At the r2SCAN level, wurtzite MgSe [P63mc] (remark: no self-trapped carrier was found) shows a stabilization energy due to electron self-trapping of 0.00 eV and a small electron polaron binding energy on a metal or metalloid site of 0.00 eV.
At the r2SCAN level, the scandium niobium oxide ScNbO4 [C2/c] shows a stabilization energy due to electron self-trapping of 0.52 eV, a depth of the electron polaron state below the conduction band minimum of 1.37 eV and a depth of the small electron polaron state localised on niobium of 1.37 eV.
According to r2SCAN, the barium indium tantalum oxide Ba2InTaO6 [Fm-3m] has a stabilization energy due to electron self-trapping of 0.62 eV, a depth of the electron polaron state below the conduction band minimum of 1.58 eV and a depth of the small electron polaron state localised on tantalum of 1.58 eV.
At the r2SCAN level, BiAl(BO3)2 [R-3] shows a stabilization energy due to electron self-trapping of 1.07 eV and a depth of the electron polaron state below the conduction band minimum of 2.51 eV.
According to r2SCAN, calcite CaCO3 [R-3c] has a stabilization energy due to electron self-trapping of 1.94 eV and a depth of the electron polaron state below the conduction band minimum of 4.71 eV.
At the r2SCAN level, the lead titanium oxide Pb3TiO5 [P21] shows a stabilization energy due to electron self-trapping of 0.02 eV and a depth of the electron polaron state below the conduction band minimum of 1.03 eV.
At the r2SCAN level, Ca2TiO4 [I4/mmm] (remark: no self-trapped carrier was found) shows a stabilization energy due to electron self-trapping of 0.00 eV.
According to r2SCAN, LiBiP4O12 [C2/c] has a stabilization energy due to electron self-trapping of 1.34 eV and a depth of the electron polaron state below the conduction band minimum of 3.11 eV.